DFT results

1. ordered HfGe0.5Si1.5N4 (Pm): HSE06@PBE computed band-gap energy 3.47 eV
2. rock-salt strontium oxide(001) surface (Fm-3m), 15.4 Å film: rigid-ion Morse (force field) E_surf 0.59 J m⁻²